hexagonal titanium sulfide Ti₂S (P6₃/mmc), lattice fixed to that of Ti₂Se
functional: optB86b-vdW
density of states N(E) averaged over approximately EF ± 0.2 eV: 0.826 states/eV per atom

hexagonal NaGeN (P6₃mc)
functional: DFT-r2SCAN
V/N: 14 A^3/atom

trigonal hafnium titanium oxide Hf₂Ti₂O (P3̄m1)
functional: LAK
V/N: 17 A^3/atom

tetragonal magnesium mercury oxide Mg₄HgO₅ (I4/m)
functional: DFT-PBEsol
remark: without LO-TO splitting
highest optical phonon frequency at Γ: 594 cm-1

orthorhombic SrCaRh₂Sn₂ intermetallic (Imma)
functional: MS0
remark: doubtful: it includes the strain energy of another functional's geometry
enthalpy of mixing ΔH_mix from the P4/nmm end members SrRhSn and CaRhSn: 4.654 meV per atom

tetragonal Ag₂NiSn intermetallic (P4/mmm), lattice fixed to that of Cu₂NiSn
functional: DFT-PBEsol
density of states N(E) averaged over approximately EF ± 0.2 eV: 0.384 states/eV per atom
mean Fermi speed: 7.965 10⁵ m/s
maximum local spin moment: 0.000 Bohr magnetons
ħω_p (directional average): 7.378 eV
in-plane Drude plasma frequency: 7.705 eV
Drude ħω_p (c-axis component): 6.676 eV

tetragonal calcium lead bismuth oxide Ca₂Pb₃Bi₂O₂ (P4̄m2)
functional: r²SCAN+D3(BJ)
remark: doubtful: it includes the strain energy of another functional's geometry
E_f: -1.1 eV/atom

rhombohedral LiCdSeCl (R3m)
functional: PET-OMAD-S (machine-learned potential)
V/N: 25 A^3/atom

orthorhombic K₂AgLiTeSe (I2₁2₁2₁)
functional: PET-MAD-S 1.6 (machine-learned potential)
lowest zone-center optical phonon frequency (negative if imaginary): 50.24 cm-1

orthorhombic yttrium lutetium zirconium phosphide YLuZrP₃ (Cmcm)
functional: DFT-HSE06
E_f: -1.7 eV/atom

PF3 (Ama2)
functional: DD-RSH-CAM
computed Eg^dir: 11.20 eV

trigonal W₂Nb₂SSe₇ (P3m1)
functional: DFT-HSE06
remark: doubtful: it includes the strain energy of another functional's geometry
E_f: -0.8 eV/atom

orthorhombic Ti₂TaAl₃ intermetallic (Cmmm)
functional: DFT-PBEsol
electrical resistivity at 300 K: 21 μΩ·cm

trigonal barium aluminum molybdenum oxide Ba₃Al₂MoO₉ (P3̄m1)
functional: DFT-r2SCAN
conduction-band effective mass: 1.41 m0

rhombohedral MgB₂SiO₆ (R3̄)
functional: DFT-PBEsol
Hill shear modulus: 111.8 GPa
Hill-averaged Young's modulus: 275.6 GPa
C11: 450.3 GPa
C12: 111.3 GPa
C13: 65.60 GPa

ScZrSi2Sb2 (P4mm)
functional: DFT-HSE06
V/N: 20 A^3/atom

orthorhombic La₂Pt₄ZnAg₃ intermetallic (C222), (100) in-plane biaxial strain of +2%
functional: TM
density of states N(E) averaged over approximately EF ± 0.2 eV: 0.374 states/eV per atom

Cu2ZnSiSe4 (Pmn21)
functional: TM
remark: doubtful: it includes the strain energy of another functional's geometry
E_f: -0.3 eV/atom

rhombohedral sodium cobalt fluoride NaCoF₆ (R3̄)
functional: DFT-PBEsol
E_f: -1.8 eV/atom

hexagonal TeAsI (P6₃mc)
functional: rVV10
V/N: 33 A^3/atom

MgYScPt2 (I-4m2)
functional: PET-OMat-S (machine-learned potential)
lowest zone-center optical phonon frequency (negative if imaginary): 65.22 cm-1

tetragonal IrPtSn₄ intermetallic (P4/mmm), (001) in-plane biaxial strain of -1.6%
functional: PET-OMat-S (machine-learned potential)
lowest zone-center optical phonon frequency (negative if imaginary): 75.51 cm-1

rhombohedral strontium cadmium oxide SrCdO₂ (R3̄m)
functional: PET-OMat-S (machine-learned potential)
lowest zone-center optical phonon frequency (negative if imaginary): 90.45 cm-1
mean κ_lat (T = 300 K): 4.374 W/(m·K)
lattice thermal conductivity κ⊥ (normal to c) at 300 K: 4.661 W/(m·K)
c-axis κ_lat at 300 K: 3.800 W/(m·K)
direction-averaged lattice contribution to the thermal conductivity at 300 K with every element isotopically pure: 4.404 W/(m·K)

orthorhombic cadmium tin bismuth antimonide CdSnBiSb (I2₁2₁2₁)
functional: DFT-r2SCAN
remark: without LO-TO splitting
highest optical phonon frequency at Γ: 172 cm-1

hexagonal BaPdSn intermetallic (P6₃/mmc)
functional: DFT-HSE06
lowest zone-center optical phonon frequency (negative if imaginary): 44.22 cm-1

CaLaPrZn (I4/mmm)
functional: HISS
density of states N(E) averaged over approximately EF ± 0.4 eV: 0.710 states/eV per atom
spin polarization near the Fermi level: 12.23 %
maximum local spin moment: 2.052 Bohr magnetons

ε-Ti2N (P42/mnm), -1.5% uniaxial strain along [110]
functional: SCAN
density of states N(E) averaged over approximately EF ± 0.2 eV: 0.459 states/eV per atom

tetragonal magnesium calcium telluride MgCaTe₂ (P4/mmm)
functional: DFT-PBEsol
E_f: -1.2 eV/atom

monoclinic Ca₂MgY₃Te₃Se₃ (Cm)
functional: DFT-r2SCAN
average bond length from Ca to its 6 closest atoms: 3.023 Å
average bond length from Mg to its 6 closest atoms: 2.909 Å

hexagonal scandium aluminum oxide Sc₂AlO (P6₃/mmc)
functional: HSE12s
remark: without LO-TO splitting
highest optical phonon frequency at Γ: 431 cm-1

triclinic FrRuCl₂F₄ (P1̄)
functional: HSE12
remark: not the ground state
net magnetic moment μ: 0.4 Bohr magnetons per atom

tetragonal HfVW intermetallic (P4/nmm)
functional: DFT-r2SCAN
(ρλ)_c: 18.90 10⁻¹⁶ Ω m²